Computed values

RPA@PBEsol gives Ru3NiGa2 (space group P-3m1) (remark: doubtful: it includes the strain energy of another functional's geometry) a formation energy of -0.17 eV/atom.

AM05 predicts that Cr2AgSe4 (space group Fd-3m) (up-up-down-down spin configuration) has a largest local magnetic moment (spin contribution) of 2.749 μB and a total energy with respect to the solution started from parallel spins of 119.5 meV per Cr atom.

r2SCAN+rVV10 predicts that C19Cr2Fe3O19Sb2 (space group P-1) (under uniaxial strain of -1% in the [010] direction) has a computed direct band gap of 1.886 eV.

MS2 gives RuCuAl4 (space group C2/m) (remark: doubtful: it includes the strain energy of another functional's geometry) a formation energy of -0.37 eV/atom.

PBEsol gives NaLiHgTe2 (space group I-4m2) a formation energy of -0.61 eV/atom.

r2SCAN gives Ag2GeS3 (space group P1) (remark: doubtful: it includes the strain energy of another functional's geometry) an energy per atom referenced to the Imm2 atomic arrangement of 122.7 meV per atom.

r2SCAN+SOC predicts that YZrTiNi9 (space group R3m) has an electronic DOS in a window of about ±0.4 eV centered on the Fermi energy of 1.028 states/eV per atom.

PBEsol predicts that RbSbF4 (space group C2) has a formation energy of -2.53 eV/atom.

r2SCAN0 gives Mg2Sn5ZnO8 (space group P4mm) a computed direct band gap of 2.532 eV.

r2SCAN gives NaSeO2F (space group P2_1/m) (remark: doubtful) a directionally averaged hole effective mass (harmonic mean) of 9.098 m_e.

PET-MAD-S 1.6 (machine-learned potential) predicts that TaHfW4 (space group C2/m) has an average volume per atom of 17.0 Å^3/atom.

optB88-vdW predicts that Hf3Sn2 (space group P4/mbm) (remark: without LO-TO splitting) has an ω_max(Γ) of 203 1/cm.

r2SCAN+rVV10 predicts that NbSBr2 (space group C2) (remark: doubtful: it includes the strain energy of another functional's geometry) has a formation energy of -1.17 eV/atom.

r2SCAN predicts that Mg3Y3PtAuAl (space group P-6) has a computed electronic band gap of 0.00 eV.

SevenNet-0 (machine-learned potential) predicts that Be2ZnSe2Te (space group I-4m2) has a C44 of 32.83 GPa, a Poisson's ratio from the Hill-averaged bulk and shear moduli of 0.325, an isotropic aggregate VP of 4.658 km s⁻¹, an isotropic aggregate VS of 2.372 km s⁻¹ and a ΘD (elastic) of 285.9 K.

HSE06 gives Sc6WO12 (space group R-3) ([1-100] axis strained by +2%, remaining dimensions unchanged) a computed electronic band gap of 4.71 eV.

r2SCAN+SOC gives HgScAu (space group P-62m) an average volume per atom of 19.8 Å^3/atom.

LDA gives Pd3Mg (space group I4/mmm) (remark: doubtful: the average over energy may be far from the value at the Fermi level itself, and can even change the other way) an electronic DOS in a window of about ±0.2 eV centered on the Fermi energy of 0.722 states/eV per atom.

PET-OMAD-S (machine-learned potential) predicts that Co2AgS4 (space group Fd-3m) (under 7.5 GPa) has an average volume per atom of 14.9 Å^3/atom.

HSE06 predicts that Rh6CoNiAl8 (space group I4/mmm) (-1.5% biaxial strain in the (001) plane) has an average volume per atom of 12.5 Å^3/atom.

r2SCAN gives In2Al3AsP4 (space group R3m) (under biaxial strain of -1.6% in the (0001) plane) a conduction-band effective mass of 0.34 m_e.

rVV10 predicts that C4H4I2ZnN2 (space group Imma) has a length of lattice vector a of 7.321 angstrom, a unit cell dimension b of 8.135 angstrom, a length of lattice vector c of 13.11 angstrom, a calculated density of 3.398 g cm⁻³, an average distance from each atom to its closest neighbor of 1.490 angstrom and a minimum distance from C to its nearest neighbors of 1.088 angstrom.

vdW-DF-C09 gives CsRbLi2Br4 (space group Imm2) (strained +1.2% in shear between [100] and [010]) (remark: doubtful) a directionally averaged hole effective mass (harmonic mean) of 1.045 m_e.

r2SCAN+rVV10 gives alpha-SnSe (space group Pnma) (under uniaxial strain of -0.75% in the [001] direction) a conduction-band effective mass of 0.21 m_e.